DFT results

InGa₇AsP₇ (space group No. 25), close dopant pair by SCAN0 -> theoretical widest gap near the Fermi level 2.829 eV, theoretical gap between filled and empty levels 2.829 eV
La₃SbO₃ (space group No. 12) by r2SCAN -> mean distance from Sb to its 21 nearest neighbours 3.805 Å
PdNi, (001) film, about 9 Å thick ({311} on the underlying cubic axes), with Pt for the outermost Pd by r2SCAN -> theoretical band gap 0.00 eV
GaAlSeS (space group P3m1), sheet, 1 layer by rVV10 -> cleavage energy 0.31 J/m2
Y4SnSbSe2 (space group P2/m) by PET-OMat-S (machine-learned potential) -> formation energy -1.38 eV/atom
La₂PtGa (space group No. 11), (010) surface, 8.6 Å thick film by PBEsol -> work function 3.15 eV
InGeO₃ (space group No. 162), (101̄0) surface, 4.6 Å thick film by SevenNet-0 (machine-learned potential) -> surface energy 0.85 J/m2
BeGeN₂, film, in (110) orientation,, about 7 Å thick, orientation given in the ordered crystal's axes, with magnesium in place of the outermost beryllium by HISS+SOC -> ionization potential 5.60 eV